Simulation summary

According to r2SCAN shifted to the HSE06 gap, Li3Ce2NpS6 [C2/m] has a refractive index at 589 nm (perpendicular to the ab plane) of 2.32, a refractive index at 589 nm (at 30° from a) of 2.61 and a refractive index at 589 nm (at 30° from b) of 2.72.

At the r2SCAN shifted to the HSE06 gap level, Ba3Ca(CN2)N2 [Pnma] shows a refractive index at 589 nm (along a) of 2.54, a refractive index at 589 nm (along b) of 2.40 and a refractive index at 589 nm (along c) of 2.41.

At the r2SCAN shifted to the HSE06 gap level, K3YTa2O8 [P-3m1] shows a refractive index at 589 nm (across c) of 1.75 and a refractive index at 589 nm (along c) of 1.82.

According to r2SCAN shifted to the HSE06 gap, Sr2ZnTe2F2 [P-4m2] has a refractive index at 589 nm (across c) of 2.51 and a refractive index at 589 nm (along c) of 2.36.

At the r2SCAN+U shifted to the HSE06 gap level, AcUHfO6 [P-31c] shows a refractive index at 589 nm (across c) of 2.03 and a refractive index at 589 nm (along c) of 1.90.

According to r2SCAN+rVV10 shifted to the HSE06 gap, CsPrS2 [P63/mmc] has a refractive index at 589 nm (across c) of 2.32 and a refractive index at 589 nm (along c) of 2.22.

According to r2SCAN shifted to the HSE06 gap, K3LaTe2O9 [P63/mmc] has a refractive index at 589 nm (across c) of 1.76 and a refractive index at 589 nm (along c) of 1.80.

According to r2SCAN+U shifted to the HSE06 gap, CrSb3(PO4)6 [R3] has a refractive index at 589 nm (across c) of 1.68 and a refractive index at 589 nm (along c) of 1.66.